Calculated properties

Task: estimate the HSE06 result for the (112̄0) CsScS₂ surface (R3m, no. 160) (t_film = 9.6 Å).
Answer: electron affinity 1.4 eV

Q: What does HISS give for the (010) Cs₂LiSb surface (Cmcm, no. 63) (t_film = 8.7 Å)?
A: The electron affinity is 0.9 eV.

Q: What does r²SCAN+D3(BJ) give for the (001) Cs₂IrOCl₅ surface (Cmcm, no. 63) (t_film = 17.3 Å)?
A: The electron affinity is 5.0 eV.

Task: estimate the N12-SX result for the (110) La₂STe₂ surface (Cmc2₁, no. 36) (t_film = 8.7 Å).
Answer: electron affinity 3.4 eV

Task: estimate the r²SCAN+rVV10 result for the (112̄0) ordered Cd₀.₂Hg₀.₄Zn₀.₄Se surface (R3m, no. 160) (t_film = 8.4 Å).
Answer: electron affinity 4.4 eV

Q: What does r²SCAN give for the (010) surface of CuSnBiTe3 (P21/m) (8.5 Å film)?
A: The electron affinity is 3.8 eV.

Q: What does HSE06+D3(BJ) give for a two-dimensional crystal of Sb₆S₂Se₂Te₅ (C2/m, no. 12) (1 layer thick) (remark: doubtful: this k-mesh is coarse for a metal)?
A: The electron affinity is 4.3 eV.

Task: estimate the SCAN+rVV10 result for the (110) ordered In₀.₅Al₀.₅As₀.₅Sb₀.₅ surface (Pmn2₁, no. 31) (t_film = 15.0 Å).
Answer: electron affinity 4.0 eV

Task: estimate the LDA result for the (101) surface of Tl2SeCl2Br4 (I4/m) (5.8 Å film).
Answer: electron affinity 4.9 eV

Q: What does vdW-DF2 give for a neutral Br vacancy in a sheet of YHBrI (36-atom cell) (remark: doubtful)?
A: The electron affinity is 3.8 eV.

Task: estimate the r²SCAN+rVV10 result for the (010) facet of FeTa₂O₆ (iron(II) tantalate) (C2/m, no. 12) (t_film = 3.8 Å).
Answer: electron affinity 3.6 eV

Task: estimate the HSE06 result for the (110) facet of VN (vanadium nitride) (I4₁md, no. 109) (t_film = 7.5 Å).
Answer: electron affinity 2.7 eV

Task: estimate the HSE06 result for the (11-20) surface of Ga2Al2NP3 (P3m1) (3.7 Å film).
Answer: electron affinity 3.2 eV

Q: What does PBEsol+D3 give for a two-dimensional crystal of In₂Ga₄Te₃S₃ (remark: doubtful)?
A: The electron affinity is 4.3 eV.

Q: What does r²SCAN+rVV10 give for a two-dimensional crystal of As₂OS₂ (P1, no. 1) (2-layer)?
A: The electron affinity is 3.9 eV.

Q: What does HSE06@PBE give for a two-dimensional crystal of ordered SnS₁.₅Se₀.₅ (Cm, no. 8) (1 layer thick) (remark: doubtful)?
A: The electron affinity is 5.1 eV.